Crystal & Space group & System & Method & Remark & Result \\
\hline
Cu$_{8}$Al & #139 & - & WC & - & electronic DOS in a window of about ±0.2 eV centered on the Fermi energy 0.324 states/eV per atom \\
Y$_{3}$Ru$_{2}$Ni & #123 & - & hybrid DFT (HSE06) & - & electronic DOS in a window of about ±0.2 eV centered on the Fermi energy 0.310 states/eV per atom \\
Pt$_{4}$Cu$_{5}$ & #139 & (100)-oriented surface, 7.9 Å slab & DFT (r2SCAN) & doubtful & electronic DOS in a window of about ±0.2 eV centered on the Fermi energy 0.670 states/eV per atom \\
ScZrIrAg & #216 & - & r²SCAN+SOC & - & electronic DOS in a window of about ±0.2 eV centered on the Fermi energy 0.755 states/eV per atom; mean Fermi speed 3.123 10⁵ m/s \\
KZrTe$_{2}$ & - & (11$\bar{2}$0) slab, ≈8-Å-thick layer with the outermost K substituted by Cs, indices in the ordered crystal's lattice basis & DFT (PBEsol) & - & electronic DOS in a window of about ±0.2 eV centered on the Fermi energy 0.578 states/eV per atom \\
AgCu$_{9}$ & #65 & (100)-oriented surface, 3.6 Å slab & r²SCAN+SOC & doubtful: the k-mesh, or the interpolation on it, may be too coarse & electronic DOS in a window of about ±0.2 eV centered on the Fermi energy 0.374 states/eV per atom \\
Mo4Cr & I4/m & (110) surface, 9.7 Å film & r²SCAN+rVV10 & - & electronic DOS in a window of about ±0.2 eV centered on the Fermi energy 0.851 states/eV per atom \\
TaCuZn$_{2}$ & - & (110) slab, ≈8 Å thick, Cu → Au substitution at the outermost Cu sites & rMS-RPBEl & - & electronic DOS in a window of about ±0.2 eV centered on the Fermi energy 0.366 states/eV per atom \\